Simulation summary

r2SCAN meta-GGA run on tetragonal zirconium dioxide (ZrO2) [P42/nmc, #137], point defect In_Zr finished: Q_Bader(In), q = -1 = 2.03 e
r2SCAN+rVV10 run on bare (111) facet of bixbyite-structured In2O3, top In atom (originally bonded to 5 O) carrying 3 Cl and 1 NMe3 (the surface has 3 H on its O atoms), in-plane supercell area: 1.78 nm2 (remark: a state may be metastable) finished: q_Bader(In) = 1.74 e, overall QTAIM (Bader) charge of the ligands = -1.79 e, outward displacement of the In atom = 2.99 Å, shortest indium–surface bond length = 2.06 Å, number of surface bonds retained by the In atom = 1
r2SCAN+rVV10 run on ZnTe [F-43m], In on Zn's site (remark: this charge state isn't settled) finished: Q_Bader(In), q = +1 = 0.85 e, Q_Bader(In), q = -1 = 0.43 e
r2SCAN meta-GGA run on alpha-tellurium dioxide [P41212, #92], point defect In_Te finished: Q_Bader(In), q = -1 = 2.01 e, Q_Bader(In), q = -3 = 2.03 e
r2SCAN meta-GGA run on HfZrO4 [Cmmm], In on Hf's site finished: Q_Bader(In), q = -1 = 2.03 e
r2SCAN meta-GGA run on orthorhombic hafnia (HfO2) [Pca21, #29], point defect In_Hf (remark: this charge state isn't settled) finished: Q_Bader(In), q = -3 = 1.04 e
r2SCAN+rVV10 run on clean GaAs(110), neutral In atom on Ga's site, 1.35 nm² cell finished: Bader charge of the In atom (in the top atomic layer) = 0.75 e, Bader charge of the In atom (in the second atomic layer) = 0.79 e, Bader charge of the In atom (in the third atomic layer) = 0.80 e, Bader charge of the In atom (in the fourth atomic layer) = 0.82 e, Bader charge of the In atom (in the sixth atomic layer) = 0.82 e
r2SCAN+rVV10 run on bare AlN(10-10) surface, reaction In (adatom) + Al (top layer) → In (top layer) + Al (adatom) (incorporation of an adatom), 1.23 nm² simulation cell finished: Bader charge of the In atom (as an adatom) = 0.26 e